Computed values

With HSE06 on r²SCAN geometries, we obtain for an O atom (bonded to 1 In, 1 Ga and 1 Zn; 3.90 Å from the defect) at an O vacancy holding one H (charge +1; as H on metal; the missing O was bonded to 2 Ga and 2 Zn; nearest metals Zn at 1.7 Å, Ga at 1.9 Å, Ga at 2.3 Å, Zn at 2.4 Å and Ga at 3.4 Å) in amorphous In-Ga-Zn oxide (In:Ga:Zn = 1:3:2) (remark: such values missed their lab check; a learned potential made the glass) a quadrupole coupling C_Q of ¹⁷O of 6.93 MHz. With transition-state theory on HSE06-D3(BJ)//r²SCAN+rVV10, we obtain for the etch step *PH2 + *PH → *P + PH3(g) (PH3 forming from PH2 and a neighbouring PH; once the site has reacted with 3 HBr) on bare GaP(110) (1.25 nm² cell) (remark: not checked against measurements; the initial surface may have a lower form; the products lie above the transition state) a log10 of the rate constant of crossing the barrier in s⁻¹ (25 °C) of -20.9, a log10 of the rate constant of crossing the barrier in s⁻¹ (250 °C) of -5.9 and a log10 of the rate constant of crossing the barrier in s⁻¹ (600 °C) of 2.1. With binary-encounter-Bethe (BEB) theory on G0W0 levels//ωB97X-D3(BJ), we obtain for gaseous Mo(OH)4 (name: tetrahydroxomolybdenum) (remark: not checked against measurements) a peak total electron-impact ionization cross section of 13.7 Å² and an electron energy at the peak of the ionization cross section of 88 eV. With BEEF-vdW on rev-vdW-DF2 geometries, we obtain for an ordered monolayer of the thiol C11H24OS (R-SH → RS* + H*, R = 11-hydroxyundecyl, H* on a surface anion) on clean wurtzite ZnO(101̄0) (molecules packed at 2.98 per nm², 1 to a cell) (remark: not checked against measurements) a reaction energy per molecule (from the uncoated surface and the gas, negative if favourable) of -2.43 eV. Calculations on migration of the C_{O}–Vac_{O} pair in theta-aluminum oxide (#12) (path: the lowest for long-range travel along one line, charge 0) with DFT-PBEsol (remark: depends on the cell's size; not checked against measurements) yield a migration barrier of 2.89 eV, a migration volume (positive if pressure raises the barrier) of -3.6 Å³, a slope of the migration barrier with tensile biaxial strain in the (001) plane of 661 meV/% and a slope of the migration barrier with tensile strain under uniaxial stress along [100] of 572 meV/%. With r²SCAN+rVV10, we obtain for initially clean ZrN(100) after adsorption of 9.5 F atoms per nm² (0.84 nm² supercell) (remark: a rebuilt layer, which a real surface needn't reach; its electronic state is in doubt) a mean Bader charge (added F bonded to 2 Zr) of -0.75 e and a mean F-Zr bond length (added F bonded to 2 Zr) of 2.107 Å. With DFT-r2SCAN, we obtain for mode I cleavage on (100) in CuZn (#221) (cleavage between adjacent Zn and Cu planes spaced 1.46 Å apart) a traction (at a rigid opening of 0.15 Å) of 8.79 GPa, a traction (at a rigid opening of 0.3 Å) of 14.6 GPa, a traction (at a rigid opening of 0.45 Å) of 17.4 GPa, a traction (at a rigid opening of 0.6 Å) of 18.7 GPa, a traction (at a rigid opening of 0.7 Å) of 18.7 GPa and a traction (at a rigid opening of 0.8 Å) of 18.7 GPa. With r²SCAN-D4/SMD//B3LYP-D4, we obtain for the aqueous cleavage of the Si-Ge bond of SiF3-Ge(GeH3)3 (a cluster model of SiGe) by water (3 further explicit waters, in pure water, associative path) (remark: this method missed its lab check; in ωB97M-V/SMD it lies below a neighboring minimum, so is no barrier from that side) a Gibbs energy of the third transition state relative to the separated reactants (H transfer, 25 °C) of 25.0 kJ/mol. Calculations on migration of the lithium interstitial in trinickel silicide (#221) with optB86b-vdW on r²SCAN geometries (remark: not checked against measurements) yield a migration barrier (within the (001) plane) of 0.26 eV, a migration barrier (in all three dimensions) of 0.58 eV and a solution energy at the highest saddle (against bulk Li) of 3.57 eV. With DFT-r2SCAN, we obtain for an O atom (bonded to 4 In; 3.45 Å from the defect) at an O vacancy (charge 0; the missing O was bonded to 1 In, 2 Ga and 1 Zn; nearest metals Ga at 1.6 Å, Ga at 1.6 Å, In at 2.2 Å, Zn at 2.4 Å and In at 3.7 Å) in amorphous In-Ga-Zn oxide (In:Ga:Zn = 2:1:1) (remark: such values missed their lab check; a learned potential made the glass; the sign means little, as η is near 1) a quadrupole coupling C_Q of ¹⁷O of -2.91 MHz and a field-gradient asymmetry η of 1. Calculations on a bilayer of GaSe-type GaInS2 (S-Ga-In-S from the bottom) on GaSe-type GaInS2 (S-In-Ga-S from the bottom) in AbbA BaaB stacking (atomic planes listed from the bottom, A/B/C for anions and a/b/c for cations) with rev-vdW-DF2 with spin-orbit coupling (remark: not checked against measurements) yield a valence band maximum relative to the vacuum above (at 0.17 of the way from Γ to K) of -6.457 eV, a share of the valence band maximum on layer 1 from the bottom of 50 %, a share of the valence band maximum on layer 2 from the bottom of 50 %, a conduction band minimum relative to the vacuum above (at Γ) of -4.997 eV, a share of the conduction band minimum on layer 1 from the bottom of 50 % and a share of the conduction band minimum on layer 2 from the bottom of 50 %. Calculations on a bismuth-on-barium substitution in rhombohedral BTO (dopant-favourable growth limit, (Δμ_Bi, Δμ_Ba) = (0, -4.71) eV with respect to the elements) with r²SCAN with HSE06 band edges (remark: not checked against measurements) yield a formation energy with Fermi level at valence band top (charge +1) of -2.40 eV and a formation energy with Fermi level in mid gap of -0.43 eV. With r²SCAN+rVV10, we obtain for cation–anion codoped Pca2₁ ZrO₂ (La on 3.12% of cation sites, H on 1.56% of anion sites) (unstressed, disorder represented by a single Zr₃₁LaO₆₃H quasirandom cell) a mean Born effective charge of La of 4.20 e, a mean Born effective charge of Zr of 5.36 e, a mean Born effective charge of O of -2.69 e and a mean Born effective charge of H of -0.95 e. Calculations on an O atom (bonded to 2 In and 1 Ga at 1.86 to 2.09 Å) in amorphous In-Ga-Zn oxide (In:Ga:Zn = 1:1:2) (defect-free, quenched sample 8) with LAK on r²SCAN geometries (remark: such values missed their lab check; a learned potential made the glass) yield a quadrupole coupling C_Q of ¹⁷O of 5.19 MHz. With r²SCAN on HSE06 geometries, we obtain for the complex formed by a nitrogen-on-oxygen substitution and a sodium-on-magnesium substitution in rock-salt magnesia (charge -1, spin 1/2, about C4v symmetry, nucleus: Na with 5 O at 2.19 to 2.22 Å and 1 N at 2.21 Å, part of the defect, 2.21 Å from the atom with the most spin) (remark: the isotropic part lacks core polarization) an isotropic ²³Na hyperfine coupling a of 26.3 MHz and an axial ²³Na hyperfine coupling b (A∥ = a + 2b) of 10.8 MHz. With LAK on r²SCAN geometries, we obtain for an O atom (bonded to 2 Ga and 2 Zn; to 1 Ga and 2 Zn without the defect; 2.84 Å from the defect) at an O vacancy holding one H (charge +1; as H on metal; the missing O was bonded to 3 Ga; nearest metals Ga at 1.9 Å, Ga at 2.4 Å, Ga at 2.8 Å, Zn at 2.9 Å and Zn at 3.4 Å) in amorphous gallium zinc oxide with an atomic Ga:Zn ratio of 1:1 (remark: such values missed their lab check; a learned potential made the glass; the sign means little, as η is near 1) a quadrupole coupling C_Q of ¹⁷O of -1.25 MHz. Calculations on the band of the symmetric N-C stretch of CH3 bonded to N (one mode per cell) at the reacting site after the step SiMe3(NMe2) → SiMe3* + NMe2* on bare β-Ga2O3(010) (1.4 nm² cell) with DFT-PBEsol (remark: such values missed their lab check in r2SCAN+rVV10; the product may have lower forms) yield a harmonic wavenumber of 911 cm-1. Calculations on an O atom (of a hydroxyl; neighbours Zn at 1.98 Å (which has 4 O), Zn at 2.15 Å (5 O), In at 2.33 Å (6 O); H at 0.983 Å; 0.98 Å from the defect) at interstitial H (charge +1; as a hydroxyl; nearest metals Zn at 2.4 Å, Zn at 2.4 Å, Zn at 2.5 Å, In at 2.8 Å and Ga at 2.8 Å) in amorphous In-Ga-Zn oxide (In:Ga:Zn = 1:3:6) with r²SCAN with a full core hole (remark: such values missed their lab check; a learned potential made the glass; includes a lasting rearrangement of the glass) yield a shift of the onset of the O K-edge absorption (relative to the same atom without the defect) of 1.77 eV and a shift of the centroid of the O K-edge absorption (relative to the same atom without the defect) of 0.90 eV. With RPBE//rev-vdW-DF2, we obtain for WOCl₄(ads) → WOCl₃(ads) + Cl(ads) on WSi₂(112) (tetragonal, Si termination, O precoverage 12.1 nm⁻²) (supercell area of 1.24 nm²) (remark: the surface itself rearranges; it may split as it lands; the barrier may be far too high, as the path may not begin at the reactant's lowest pose; the layer rearranges into a higher form than its reference, and a lower one may exist; may include a further rebuilding of the surface; a lower path, on which other bonds change too, may exist) an activation barrier from the adsorbed reactant of 2.37 eV. With HSE06 on r²SCAN geometries, we obtain for an O atom (bonded to 1 In and 2 Ga; 3.37 Å from the defect) at an O vacancy holding two H (charge 0; as two H on metals; the missing O was bonded to 3 Ga; nearest metals Ga at 2.0 Å, Ga at 2.1 Å, Ga at 2.5 Å, Ga at 3.4 Å and In at 3.5 Å) in amorphous In-Ga oxide (In:Ga = 1:5) (remark: such values missed their lab check; a learned potential made the glass) a quadrupole coupling C_Q of ¹⁷O of 6.14 MHz. Calculations on the band of the bend of OH bonded to Si (mixed with the Si-O stretch of OH bonded to Si; one mode per cell) at the reacting site after the step O-H* + O-SiCl3* → (O)2SiCl2* + HCl (earlier: SiCl4 binds at O-H and loses Cl as HCl) on SiO₂ (amorphous, surface OH: 4.1 nm⁻²) (1.5 nm² surface cell) with r²SCAN+rVV10 (remark: one small patch, and a learned potential made the glass; the product may have lower forms) yield a share of the named motion in the band of 58 %. With DFT-r2SCAN, we obtain for the complex formed by a nitrogen-on-phosphorus substitution and hydrogen in an interstitial position in ZB indium(III) phosphide (charge 0, C3v symmetry, atom: the defect's H, with 1 N as neighbours) a single-atom (Einstein) wavenumber (stiffest axis, with all other atoms held) of 2952 cm-1, a single-atom (Einstein) wavenumber (middle axis, with all other atoms held) of 861 cm-1 and a single-atom (Einstein) wavenumber (softest axis, with all other atoms held) of 861 cm-1. Calculations on an O atom (bonded to 1 In, 2 Ga and 1 Zn; 2.96 Å from the defect) at an O vacancy holding one H (charge -1; as H on metal; the missing O was bonded to 3 Ga; nearest metals Ga at 1.7 Å, Ga at 1.7 Å, Ga at 1.7 Å, Ga at 3.5 Å and Ga at 3.7 Å) in amorphous In-Ga-Zn-O (In:Ga:Zn = 1:4:1) with DFT-r2SCAN (remark: not checked against measurements; a learned potential made the glass; metals trap two of the electrons, and in HSE06 such forms are almost never as stable as charge +1; without the cell's charged background, about 0.2 eV higher per unit of positive charge; with the core hole its sign may differ) yield an initial-state O 1s binding-energy shift (relative to its element's mean in the defect-free film) of -0.36 eV and an initial-state O 1s binding-energy shift (relative to the same atom without the defect) of -0.33 eV. With HISS + one-dimensional multiphonon theory with HSE06 coupling, we obtain for the complex formed by an iron-on-gallium substitution and a nitrogen self-interstitial in wurtzite gallium(III) nitride (total magnetic moment 4 μB for q = 0 and 3 μB for q = -1) (remark: such values missed their lab check badly, and real capture can be far faster) a direct multiphonon capture cross-section at 300 K (electron capture at charge 0) of 3.5e-19 cm². Calculations on the conversion of [Si(OH)₃(SiH₂BH₃)]⁻ and H₂O to [SiH₃(BH₃)]⁻ and Si(OH)₄ in water (1 M in pure H2O, no dissociation, no explicit solvent waters) with r²SCAN-D4/SMD//B3LYP-D4 (remark: checked against only a few measurements) yield a Gibbs energy of reaction at 25 °C of -121.3 kJ/mol. Calculations on HCOOH* → COOH* + H* on Cp-precovered Ir(211) (1.6 Cp/nm²) (supercell area of 1.82 nm²) with harmonic transition-state theory on optB88-vdW//rev-vdW-DF2 (remark: the same calculation in rev-vdW-DF2 missed its lab check on clean surfaces' barriers) yield a log10 of the forward rate constant in s⁻¹ (200 °C) of 10.7, a log10 of the forward rate constant in s⁻¹ (300 °C) of 11.0, a log10 of the forward rate constant in s⁻¹ (400 °C) of 11.2 and a log10 of the backward rate constant in s⁻¹ (300 °C, per site at unit coverages) of 1.6. With DFT-r2SCAN, we obtain for P on Si's site with added H near the interface of HfO2 on Si(001) (3.1 Å into the Si from interface 1, the upper (001) face of Si against HfO2) (remark: one site in one model; its depth differs with its charge; not checked against measurements) a passivation reaction energy (negative if exothermic) exchanging atoms with H2 molecules (Fermi level at mid-gap of Si) of -0.36 eV. With harmonic transition-state theory on optB88-vdW//rev-vdW-DF2, we obtain for the conversion of surface-bound Al(CH₃)₃ and WOF₄ into surface-bound Al(CH₃)₃F and WOF₃ on W(110) (remark: the same calculation in rev-vdW-DF2 missed its lab check on barriers; a pose with a barely broken bond is lower; further bonds break past the saddle) a log10 of the backward rate constant in s⁻¹ (300 °C, per site at unit coverages) of 5.2. With DFT-r2SCAN, we obtain for C on O's site with added H near the interface of amorphous HfO2 on amorphous In2O3 (2.3 Å into the amorphous In2O3 from interface 1) (remark: one site in one model; shallow levels aren't counted; the passivant doesn't stay bonded at the defect; includes a wider rearrangement of the stack; its depth differs with its charge) a stable charge across the gap of amorphous In2O3 of 7 e. Calculations on the reaction Si-C + H2S → Si-SH + H-C of one molecule with one Si-C bond in organosilicate glass (SiCOH) with CH2 as a quarter of its bridges (modelled as Si32C16O48H32) (at one 1.87 Å bond picked for a low transition state, with the attacked Si bonded to 2 O and 2 C, and the leaving C to 2 H and 2 Si at angles of 109°, 110° and 111° to the bond, with the molecule beside it, before it reacts) with r²SCAN+rVV10 (remark: the glass is a bond-switching model) yield a distance from the attacked Si to the leaving C of 1.87 Å, a distance from the attacked Si to the molecule's S of 3.87 Å, a distance from the molecule's S to the transferred H of 1.35 Å and a distance from the leaving C to the transferred H of 5.28 Å. Calculations on Si on Y's site next to interstitial H in cubic Y2O3 (Ia-3) (charge +1, spin 1/2, on the Y site with 6 O at a mean 2.28 Å, about C1 symmetry, nucleus: O with 1 Si at 1.66 Å and 3 Y at 2.37 to 2.68 Å, 1.66 Å from the atom with the most spin) with r²SCAN on HSE06 geometries (remark: this charge is never the stable one) yield a quadrupole coupling eQVzz/h of ¹⁷O of -3.54 MHz and a net spin on the atom (in its Voronoi cell) of 0.050 electrons. Calculations on GaN (P63mc) with Bi on 2.78% of the N sites (1.2×10²¹ cm⁻³) (periodic array of neutral dopants, at the undoped r2SCAN lattice, no spin-orbit coupling) with TASK on r²SCAN geometries (remark: not checked against measurements) yield a shift on doping of the lowest level into which the valence band edge splits of -0.149 eV, a spectral weight of the lowest level into which the valence band edge splits of 79 %, a shift on doping of the second-lowest level into which the valence band edge splits of 1.488 eV and a spectral weight of the second-lowest level into which the valence band edge splits of 13 %.